Calculated properties

Formula  Symmetry  System  Functional  Remark  Result
AgCuMgSnTe4  I-4  uniaxial [001] strain of +1%  HSE  -  calculated bandgap energy 0.88 eV
Cs2AlF5  P4/mmm  -  PET-MAD-S 1.6 (machine-learned potential)  without LO-TO splitting  top zone-centre optical mode 617 1/cm
ordered Ga0.25In0.5Al0.25N  Cmmm  lattice parameters set to ScIn2AlN4 values  B1WC  -  calculated bandgap energy 1.43 eV
Ta2W4Mo  R-3m  +1.6% uniaxial strain along [0001], other dimensions held  EAM (force field)  -  strain energy 5.294 meV per atom; axial stress under uniaxial loading (tensile positive) 6.353 GPa
ScNbS4  C2/m  -  GGA-PBEsol  without LO-TO splitting  top zone-centre optical mode 454 1/cm
Heusler ZrPd2Sn  -  -  LDA  -  average DOS within approximately ±0.2 eV of the Fermi level 0.434 states/eV per atom; average band velocity magnitude at EF 4.920 10⁵ m/s
Ba3As2P  P-62m  -  PET-OMAD-S+D3(BJ) (machine-learned potential)  without LO-TO splitting  top zone-centre optical mode 425 1/cm
Sb3AlNAs3  Cm  (001) in-plane biaxial strain of -1.5%  GGA-PBEsol  -  atomic volume 23.5 Å³ per atom